First-principles data

Calculations on Zr-site Mn in monoclinic ZrO2 (charge -1, spin 2, about C1 symmetry, nucleus: O with 1 Mn at 1.93 Å and 2 Zr at 2.06 Å, 1.93 Å from the atom with the most spin) with r2SCAN on HSE06 geometries yield an eQV_zz/h at the ¹⁷O nucleus of -2.79 MHz and an atomic spin population (Voronoi partitioning) of -0.006 electrons.